First-principles data

Within r2SCAN, the recoil ejection of HfBr from the surface of hydroxylated monoclinic HfO2(001), with 7.6 bridging OH per nm², then modified (OH replaced by Br: 5.7 per nm²) (kick along the outward normal to the group HfBr as a whole with ligands that it shared with its neighbours, which has 4 Hf-O, 1 Hf-Br and 1 Br-Hf bonds to the surface and whose Hf lies 2.67 Å below the highest atom, 1.06 nm² cell at 0 K) is found to have a mean length of its Hf–O bonds with the surface prior to the kick of 2.06 angstrom, a bond length d_Hf–Br to the substrate before the impulse of 2.85 angstrom, a bond length d_Br–Hf to the substrate before the impulse of 2.96 angstrom, a d(Hf-Br) within the group, prior to the kick of 2.61 angstrom, a group Bader charge q_Bader before recoil of 1.88 e and a net atomic charge from Bader analysis of the Hf atom about to be kicked of 2.49 e.